DFT results

Crystal & Symmetry & Case & Functional & Remark & Result & lab value \\
\hline
OsSi & Pm-3m, no. 221 & - & r²SCAN & - & density ρ 14.33 g cm⁻³; E$_{hull}$ (compound itself excluded from the hull) 27 meV atom⁻¹; cohesive energy 6.74 eV atom⁻¹; D(E$_{F}$) 0.13 per eV per atom & density 13.98 g/cm³ (CsCl type) \\
YIrI & C2/m & - & r2SCAN+rVV10 & - & computed band gap E$_{g}$ 0.00 eV & - \\
silicon with gallium and phosphorus concentrations of 10^19.65 and 10^16 cm⁻³ respectively, grown at 1100 °C under a hydrogen partial pressure of 10^−4 bar and post-annealed at 600 °C & - & - & VASP (PBEsol) & - & log₁₀ of the free-hole density n$_{h}$ in cm⁻³ 19.65; acceptor ionisation energy 0.0362 eV; log10 of the solubility limit in cm⁻³ 20.22; dopant supersaturation -0.195 eV & - \\
Pd/Pt(111) under +1.5% strain at 400 °C & - & - & VASP (RPBE) & - & center of the d band -1.59 eV; minimum site-exchange energy with the second layer -0.04 eV; E$_{ads}$(CO) -1.54 eV; M–CO stretching frequency of atop CO 451 cm^-1 & - \\
WS$_{2}$ incorporating 25% MoS$_{2}$ and 10^16.8 tantalum atoms per cm³, grown at 800 °C with anion share 1 under a hydrogen pressure of 10^−4 bar and subsequently heat-treated at 675 °C & - & - & our DFT code (r2SCAN) & hydrogen from H2 or its compound with the anion, whichever gives it the lower chemical potential; an upper limit & log10 of the compensating charge density in cm⁻³ 12 & - \\
LaRu3C & Pm-3m & - & r²SCAN & - & cell volume per atom 14.9 Å³ per atom & - \\
NbRh$_{4}$ & I4/m, no. 87 & (121) surface & PBE & - & surface formation energy 2.00 J/m² & - \\
ScSn$_{2}$ & I4$_{1}$/amd, no. 141 & - & r²SCAN & - & density ρ 6.64 g cm⁻³; E$_{hull}$ (compound itself excluded from the hull) -10 meV atom⁻¹; cohesive energy 3.99 eV atom⁻¹; D(E$_{F}$) 0.47 per eV per atom & - \\
TlAsSe2 & P21 & - & r²SCAN & - & formation energy -0.26 eV atom⁻¹ & - \\
HF + CF₃COOH (T = 240 °C, p = 1500 Pa) & - & - & B3LYP-D3(BJ) saddle energies with OrbMol vibrations in Eyring rates & the pressure is the additive's, beside 1,000 Pa of HF & proportion of the nitride etch rate attributable to the co-reactant 0.90; log10 of the nitride etching rate in nm min⁻¹ -1.99; base-10 logarithm of the selectivity for nitride 3.92 & - \\
Sr2Pd2Cd & Immm & (011) surface & r²SCAN & - & surface formation energy 0.71 J/m² & - \\
NdNiRuGe$_{2}$ & P4/nmm, no. 129 & (001) surface & RPBE & - & RPBE ΔE$_{ads}$(*C) 2.61 eV; RPBE ΔE$_{ads}$(*O) -0.78 eV; difference in energy of adsorption (C minus O) at the GGA-RPBE level 3.39 eV & - \\
Ba$_{2}$CaPd$_{2}$ & P4/mbm, no. 127 & - & r²SCAN & - & cell volume per atom 31.6 Å³ per atom & - \\
CaThIr & Pnma & (201) surface & r2SCAN+rVV10 & - & surface formation energy 1.08 J/m² & - \\
LaNi & Cmcm, no. 63 & (010) surface, spin-restricted & r2SCAN+rVV10 & - & surface formation energy 0.78 J/m² & - \\
Rb$_{2}$CaHf$_{11}$N$_{16}$ & C2/m, no. 12 & - & r²SCAN & - & formation energy -1.72 eV atom⁻¹ & - \\
Ra$_{2}$SiS$_{4}$ & P2$_{1}$/m, no. 11 & - & r²SCAN & - & density ρ 4.95 g cm⁻³; E$_{hull}$ (compound itself excluded from the hull) 5 meV atom⁻¹; cohesive energy 4.61 eV atom⁻¹ & - \\
triclinic Mn$_{4}$Al$_{11}$ & - & - & r²SCAN & - & maximum magnetic moment on an individual atom 2.62 μB; magnetic polarization J 0.12 T; magnitude of the spin polarisation of the Fermi-level density of states 10 % & - \\
LiHg$_{4}$Po$_{5}$ & I-4, no. 82 & - & r2SCAN+rVV10 & - & cell volume per atom 36.3 Å³ per atom & - \\
CuI, doped with 10^15 cm⁻³ Zn, grown at 200 °C with anion share 0.85 & - & - & HSE (33% exact exchange) with PBEsol spin-orbit and vibrational edge shifts & - & acceptor ionisation energy 0.150 eV & - \\
Nb$_{2}$MoO$_{6}$(SeO$_{3}$)$_{2}$ & C2, no. 5 & (001) surface & HSE06, with the vacuum from r2SCAN+rVV10 & - & HSE06 ionisation potential (IP) 9.35 eV; hybrid-functional (HSE06) electron affinity at the most stable facet 6.02 eV & - \\
Sc$_{3}$Cu$_{4}$Ge$_{4}$ & Immm, no. 71 & (121) surface & r²SCAN & on (121), nearest to Cu & r2SCAN E$_{act}$ for surface dissociation of H$_{2}$ (gas-phase initial state) 0.31 eV; r²SCAN barrier height ΔE‡ for dissociating adsorbed H$_{2}$ 0.55 eV; TS energy for H$_{2}$ bond scission calculated with the r2SCAN meta-GGA 0.31 eV; r2SCAN energy of H$_{2}$ fragments coadsorbed on neighboring sites -0.08 eV & - \\
Y$_{2}$Ag & Pnma, no. 62 & - & r²SCAN & - & density ρ 5.83 g cm⁻³; E$_{hull}$ (compound itself excluded from the hull) -6 meV atom⁻¹; cohesive energy 3.92 eV atom⁻¹; D(E$_{F}$) 0.89 per eV per atom & - \\
Na$_{3}$ScBr$_{6}$ & R-3, no. 148 & - & an optimally tuned hybrid (PBE-based) & - & tuned short-range exact-exchange admixture 49.2 %; spread of the WF selected for tuning 1.72 Å² & - \\